Computed values

Calculations on CsLaCo2Br8 (R-3) with r²SCAN+U+rVV10 yield a mean Cs Bader volume of 39.8 Å^3, a mean La Bader volume of 21.9 Å^3, a mean Co Bader volume of 14.0 Å^3 and a mean Br Bader volume of 38.6 Å^3.
Calculations on Sc2Cu6Zn (P-3m1) with r2SCAN yield a mean Sc Bader volume of 11.4 Å^3, a mean Cu Bader volume of 15.1 Å^3 and a mean Zn Bader volume of 15.6 Å^3.
With r2SCAN, we obtain for Sc2Ni2Sn (#65) a mean Sc Bader volume of 11.3 Å^3, a mean Ni Bader volume of 17.4 Å^3 and a mean Sn Bader volume of 29.2 Å^3.
With r2SCAN, we obtain for TbMoO4F (P21/c) a mean Tb Bader volume of 13.2 Å^3, a mean Mo Bader volume of 10.3 Å^3, a mean O Bader volume of 15.2 Å^3 and a mean F Bader volume of 14.1 Å^3.
Calculations on TiPd9Zn2 (#123) with r2SCAN yield a mean Ti Bader volume of 9.4 Å^3, a mean Pd Bader volume of 15.9 Å^3 and a mean Zn Bader volume of 11.4 Å^3.
With r2SCAN, we obtain for CsAg2Ca2F7 (#139) a mean Cs Bader volume of 34.0 Å^3, a mean Ag Bader volume of 19.6 Å^3, a mean Ca Bader volume of 11.7 Å^3 and a mean F Bader volume of 15.9 Å^3.
With r²SCAN+rVV10, we obtain for CdIBr (#156) a mean Cd Bader volume of 17.9 Å^3, a mean I Bader volume of 42.6 Å^3 and a mean Br Bader volume of 36.2 Å^3.
Calculations on HfNiZn5 (P4/mmm) with r2SCAN yield a mean Hf Bader volume of 14.6 Å^3, a mean Ni Bader volume of 14.1 Å^3 and a mean Zn Bader volume of 15.7 Å^3.
Calculations on SrMn4O8 (#12) with r²SCAN+U yield a mean Sr Bader volume of 19.6 Å^3, a mean Mn Bader volume of 7.6 Å^3 and a mean O Bader volume of 14.5 Å^3.
Calculations on NbFeB (#189) with r2SCAN yield a mean Nb Bader volume of 12.1 Å^3, a mean Fe Bader volume of 10.9 Å^3 and a mean B Bader volume of 10.4 Å^3.
With r2SCAN, we obtain for TbAl2Ge2 (P-3m1) a mean Tb Bader volume of 18.3 Å^3, a mean Al Bader volume of 9.2 Å^3 and a mean Ge Bader volume of 33.5 Å^3.
With r2SCAN, we obtain for La5CoZn2 (#55) a mean La Bader volume of 28.0 Å^3, a mean Co Bader volume of 27.3 Å^3 and a mean Zn Bader volume of 31.5 Å^3.
With r2SCAN, we obtain for NaZn5 (#191) a mean Na Bader volume of 9.0 Å^3 and a mean Zn Bader volume of 18.1 Å^3.
With r2SCAN, we obtain for ZrV6Ga6 (Immm) a mean Zr Bader volume of 15.4 Å^3, a mean V Bader volume of 12.2 Å^3 and a mean Ga Bader volume of 19.1 Å^3.
With r²SCAN+U, we obtain for Sr10Fe10O27 (#25) a mean Sr Bader volume of 15.6 Å^3, a mean Fe Bader volume of 8.3 Å^3 and a mean O Bader volume of 12.5 Å^3.
With r2SCAN, we obtain for Ba2Cu2Sn (#15) a mean Ba Bader volume of 28.2 Å^3, a mean Cu Bader volume of 22.6 Å^3 and a mean Sn Bader volume of 37.9 Å^3.